Within RPBE ΔSCF on r2SCAN+rVV10 geometries, a surface Al atom (bonded to 6 Ru and 2 Al, and to O of the adsorbate; level with the adsorbate-free surface's top heavy atom; one of 2 alike) beside reacted RuO4 (split into O2Ru (on Al and Ru) and 2 × O (on Al and Ru)) on bare RuAl(110) (coverage 1.00 per nm²) (remark: its lab check passed, but had no case like this; its calibration, in a metal, may not carry over; other products may be lower) is found to have a core-level Al 2p3/2 binding energy (from the Fermi level, calibrated to one measured line) of 72.06 eV.
Within PBEsol ΔSCF on r2SCAN+rVV10 geometries, a surface Al atom (bonded to 4 O, and to F of the adsorbate; 1.5 Å below the adsorbate-free surface's top heavy atom) beside reacted ClF3 (split into ClFO (with O from the slab, with no bond to the surface) and 2 × F (on Al)) on non-crystalline Al₂O₃ carrying 7.2 OH per nm² of surface (coverage = 0.90/nm2) (remark: its lab check passed, but had no case like this; one small patch, and a learned potential made the glass; the surface is metastable, as it has a lower form; its calibration, in a metal, may not carry over; other products may be lower) is found to have a core-level Al 2p3/2 binding energy (from the vacuum level of the adsorbate-free surface, calibrated to one measured line) of 79.59 eV.
A surface Al atom (bonded to 3 N, and to N of the adsorbate; level with the adsorbate-free surface's top heavy atom; one of 2 alike) beside intact adsorbed SiMe2(NMe2)2 on pristine AlN(10-10) (coverage = 1.08/nm2) was studied in PBEsol ΔSCF on r2SCAN+rVV10 geometries (remark: its lab check passed, but had no case like this; its calibration, in a metal, may not carry over; at best metastable, as a reacted form is lower), where its core-level Al 2p3/2 binding energy (from the vacuum level of the adsorbate-free surface, calibrated to one measured line) equals 77.89 eV.